a-SiO$_{2}$ with an OH site density of 4.1 sites/nm², RuO4 adsorbed on a full inhibitor layer of acetic acid (bound by AcOH + OH* → C2H3O2* + H2O; 3.4 per nm²), less one molecule per cell,, slab cell with a surface area of 1.45 nm²; HSE06-D3(BJ)//r²SCAN+rVV10 (remark: not checked against measurements; one patch of a glass that a learned potential made; the slab has a lower form); adsorption energy for molecular (undissociated) adsorption, negative if favorable: -0.54 eV